Calculated properties

amorphous InGaZnO$_{4}$ generated with a cooling rate of 3 K/ps, O atom (bonded to 1 In, 1 Ga and 1 Zn; 3.15 Å from the defect) at interstitial H (charge -1; as H on metal; nearest metals Zn at 1.7 Å, Ga at 1.8 Å, Ga at 3.0 Å, Zn at 3.3 Å and Ga at 3.3 Å) by r²SCAN (remark: such values missed their lab check; a learned potential made the glass; usually not the lowest form at this charge; includes a lasting rearrangement of the glass) -> ¹⁷O quadrupolar coupling constant C_Q 5.19 MHz, quadrupolar asymmetry 0.38
In$_{2}$O$_{3}$ in the amorphous phase, O atom (of a hydroxyl; neighbours In at 2.17 Å (which has 6 O), In at 2.37 Å (6 O), In at 2.45 Å (5 O); H at 0.976 Å; 0.98 Å from the defect) at an O vacancy holding two H (charge +2; as one H on metal and a hydroxyl; the missing O was bonded to 4 In; nearest metals In at 2.0 Å, In at 2.3 Å, In at 2.4 Å, In at 3.0 Å and In at 3.7 Å) by HSE06 on r²SCAN geometries (remark: such values missed their lab check; a learned potential made the glass) -> ¹⁷O quadrupolar coupling constant C_Q -5.34 MHz, quadrupolar asymmetry 0.32
amorphous In-Zn oxide (In:Zn = 1:1), O atom (bonded to 3 In and 1 Zn; to 2 In and 2 Zn without the defect; 2.68 Å from the defect) at an O vacancy holding one H (charge -1; as H on metal; the missing O was bonded to 2 In and 1 Zn; nearest metals In at 1.6 Å, In at 1.8 Å, Zn at 2.3 Å, In at 3.2 Å and In at 3.3 Å) by HSE06 on r²SCAN geometries (remark: such values missed their lab check; a learned potential made the glass; the structure isn't a minimum in HSE06; it may ionize in a larger cell; metals trap two of the electrons, and in HSE06 such forms are almost never as stable as charge +1) -> ¹⁷O quadrupolar coupling constant C_Q 2.56 MHz
amorphous phase of In-Ga-Zn-O with 5:1:6 cation stoichiometry, O atom (bonded to 1 Ga and 2 Zn; 2.70 Å from the defect) at an O vacancy holding one H (charge +1; as H on metal; the missing O was bonded to 1 In, 1 Ga and 2 Zn; nearest metals Zn at 1.9 Å, In at 2.0 Å, Ga at 2.9 Å, Zn at 3.5 Å and Zn at 3.6 Å) by LAK on r²SCAN geometries (remark: such values missed their lab check; a learned potential made the glass; includes a lasting rearrangement of the glass) -> ¹⁷O quadrupolar coupling constant C_Q -3.55 MHz